Computed values

NbTaTi2N4 (I4/mmm), S_N defect (next to 1 Nb, 1 Ta and 4 Ti), site fraction 1/20 | GGA-PBEsol | density of states within about 0.4 eV of the Fermi level 0.432 states/eV per atom